DFT results

C<sub>10</sub>H<sub>14</sub>N<sub>8</sub>O<sub>4</sub>S<sub>2</sub> (P2<sub>1</sub>/c)
functional: r2SCAN+rVV10
computed band gap: 3.99 eV

Au<sub>4</sub>Sc<sub>2</sub>Si<sub>4</sub>Y (Immm)
functional: r2SCAN
computed band gap: 0.00 eV

MgAgZn2 (I-4m2)
functional: r2SCAN
computed band gap: 0.00 eV

Pd6Au3Sb (P21/m)
functional: HSE06
computed band gap: 0.00 eV

monoclinic SmMo₂SbO₉ (#15)
functional: r2SCAN
remark: 4f levels left out
computed band gap: 3.48 eV

orthorhombic CsCdInF₆ (#74)
functional: HSE06
computed band gap: 5.41 eV

LiMn<sub>2</sub>O<sub>8</sub>P<sub>2</sub> (P2<sub>1</sub>)
functional: HSE06
computed band gap: 0.88 eV

Ca3Th2PuAs6 (C2/m)
functional: r2SCAN+rVV10
computed band gap: 0.28 eV

CdGe<sub>2</sub>NiO<sub>6</sub> (C2/c)
functional: HSE06
computed band gap: 3.34 eV

α-cristobalite germanium oxide (P4<sub>1</sub>2<sub>1</sub>2)
functional: HSE06
computed band gap: 5.45 eV
observed: GeO2 (rutile, P42/mnm): band gap = 4.6 eV

BiMgPuO6 (P-31c)
functional: r2SCAN
computed band gap: 1.14 eV

Ce<sub>2</sub>N<sub>5</sub>PSr (I4/mcm)
functional: HSE06
computed band gap: 1.48 eV